compound & space group & case & functional & remark & result \\
\hline
trigonal PdNa₂C₂ & P-3m1 & Rh dopant on a Pd site (RhPd), 1 out of 6 & rSCAN & - & net spin magnetisation per cell 1 μ_B; maximum site-projected spin moment 0.674 μ_B \\
Ga₂NiS₄ & - & neutral missing Ni atom (VNi) in a sheet, calculated in a cell of 28 atoms & r²SCAN & - & net spin magnetisation per cell 4 μ_B; maximum site-projected spin moment 1.105 μ_B \\
rhombohedral ordered Cd₀.₂₅Hg₀.₂₅Zn₀.₅S & R3m & neutral missing Cd atom (VCd), calculated in a cell of 32 atoms & AM05 & doubtful: the moment doesn't fit the electron count, so bands are partly filled on this k-mesh & net spin magnetisation per cell 0.855 μ_B; maximum site-projected spin moment 0.149 μ_B \\
HfNBr & - & neutral Hf vacancy in a sheet, 24-atom cell & PW91 & doubtful: the moment doesn't fit the electron count, so bands are partly filled on this k-mesh & net spin magnetisation per cell 1.775 μ_B; maximum site-projected spin moment 0.479 μ_B \\
BN & P-6m2 & C substituting for N (site 2 of 2), 1 in 18 & rev-vdW-DF2 & - & net spin magnetisation per cell 0.999 μ_B; maximum site-projected spin moment 0.277 μ_B \\
tetragonal Pb₃ZnO₄ & P4mm & In dopant on a Pb site (InPb) (site 3 of 3), 16.7% In-doped & r²SCAN & - & net spin magnetisation per cell 1 μ_B; maximum site-projected spin moment 0.296 μ_B \\
ScGa2AlO6 & Cm & neutral Ga vacancy (site 2 of 2), 30-atom cell & revPBE & - & net spin magnetisation per cell 3 μ_B; maximum site-projected spin moment 0.647 μ_B \\
cubic ZrSiO₄ & F-43m & B dopant on a Si site (BSi), 1 out of 4 & LDA & - & net spin magnetisation per cell 1 μ_B; maximum site-projected spin moment 0.224 μ_B \\
ordered GeS₀.₅Se₀.₅ & - & Sb dopant on a S site (SbS) (site 1 of 2) in a sheet, 25% Sb-doped & LDA & doubtful: the moment doesn't fit the electron count, so bands are partly filled on this k-mesh & net spin magnetisation per cell 0.544 μ_B; maximum site-projected spin moment 0.126 μ_B \\
W2Mo2Se7Te & P3m1 & neutral H interstitial, 36-atom cell & PBE+D3(BJ) & doubtful & net spin magnetisation per cell 0.187 μ_B; maximum site-projected spin moment 0.030 μ_B \\
hexagonal ZrBaO₃ & P6₃/mmc & N dopant on an O site (NO) (6-fold site), 1 out of 18 & PBEsol & - & net spin magnetisation per cell 1 μ_B; maximum site-projected spin moment 0.598 μ_B \\
cubic ordered Al₀.₇₅Ga₀.₂₅N & Pm-3m & C dopant on a N site (CN) (next to 6 Al), 1 out of 16 & PBEsol & doubtful & net spin magnetisation per cell 0.342 μ_B; maximum site-projected spin moment 0.062 μ_B \\
hexagonal Ga₂InN₃ & P6₃mc & neutral missing Ga atom (VGa) (site 1 of 2), calculated in a cell of 36 atoms & PBEsol & doubtful: the moment doesn't fit the electron count, so bands are partly filled on this k-mesh & net spin magnetisation per cell 2.759 μ_B; maximum site-projected spin moment 0.621 μ_B \\
WMoS2Se2 & P-6m2 & neutral Mo vacancy, 24-atom cell & PBE+D3(BJ) & doubtful: the moment doesn't fit the electron count, so bands are partly filled on this k-mesh & net spin magnetisation per cell 1.806 μ_B; maximum site-projected spin moment 0.261 μ_B \\
trigonal ordered CuGa₀.₅Al₀.₅O₂ & P-3m1 & neutral missing Ga atom (VGa), calculated in a cell of 32 atoms & r2SCAN+D3(BJ)-ATM & - & net spin magnetisation per cell 3 μ_B; maximum site-projected spin moment 0.231 μ_B \\
tetragonal Fe₄InAgO₈ & I-4m2 & neutral missing O atom (VO) (next to 1 Ag and 3 Fe), calculated in a cell of 28 atoms & WC & doubtful: the moment doesn't fit the electron count, so bands are partly filled on this k-mesh & net spin magnetisation per cell 2.486 μ_B; maximum site-projected spin moment 3.733 μ_B \\
tetragonal ordered In₀.₂₅Al₀.₇₅P & I-42m & neutral missing Al atom (VAl) (site 2 of 2), calculated in a cell of 32 atoms & PBEsol & doubtful: the moment doesn't fit the electron count, so bands are partly filled on this k-mesh & net spin magnetisation per cell 0.708 μ_B; maximum site-projected spin moment 0.057 μ_B \\
tetragonal Co₃O₄ & I4₁/amd & neutral missing Co atom (VCo) (4-fold site), calculated in a cell of 28 atoms & PBE & doubtful: the cells may be in different spin or electronic states, so their differences needn't come from the stated change & net spin magnetisation per cell 11 μ_B \\
trigonal AlGa₅Sb₆ & P3m1 & neutral missing Sb atom (VSb) (site 1 of 6), calculated in a cell of 36 atoms & r2SCAN+rVV10 & doubtful & net spin magnetisation per cell 0.111 μ_B; maximum site-projected spin moment 0.017 μ_B \\
orthorhombic Sn₃HfO₈ & Pmmm & vanadium dopant on a Sn site (site 2 of 3), 1 out of 6 & mBJ & - & net spin magnetisation per cell 1 μ_B; maximum site-projected spin moment 0.887 μ_B \\
trigonal Zn₂MgS₃ & P3m1 & neutral missing Zn atom (VZn) (site 2 of 2), calculated in a cell of 24 atoms & HSEsol & doubtful & net spin magnetisation per cell 2 μ_B \\
SnSe₂ & - & Br dopant on a Se site (BrSe) in a sheet, 7.14% Br-doped & HSEsol & doubtful & net spin magnetisation per cell 1 μ_B \\
LiScBi2O7 & C2 & N substituting for O (site 3 of 4), 14.3% N & WC & - & net spin magnetisation per cell 1 μ_B; maximum site-projected spin moment 0.853 μ_B \\
hexagonal Mo₃KS₃ & P6₃/m & Nb dopant on a Mo site (NbMo), 1 out of 12 & PBE & doubtful & net spin magnetisation per cell 0.000 μ_B; maximum site-projected spin moment 0.000 μ_B \\